With r2SCAN+rVV10, we obtain for monoclinic Cr2K2GeSe6 (C2/m) an electron mass (along a) of 0.90 m_e, an electron mass (along b) of 1.3 m_e and an electron mass (normal to the ab plane) of 13 m_e.
Calculations on triclinic C24H34N4O6 (P-1) with r2SCAN+rVV10 yield a mean Bader charge (C) of 0.39 e, a mean Bader charge (H) of 0.10 e, a mean Bader charge (O) of -1.25 e and a mean Bader charge (N) of -1.35 e.
Calculations on orthorhombic GaSr4Ge3 (Pmm2) with r²SCAN yield an interband ε2 (0.5 eV) of 8.6, an interband ε2 (0.75 eV) of 7.6, an interband ε2 (1 eV) of 8.8, an interband ε2 (1.25 eV) of 8.2, an interband ε2 (1.5 eV) of 8.2 and an interband ε2 (2 eV) of 11.
Calculations on monoclinic RhGaNa2O4 (P2/m) with r²SCAN yield a hole mass (along a) of 1.2 m_e, a hole mass (along b) of 3.0 m_e and a hole mass (normal to the ab plane) of 11 m_e.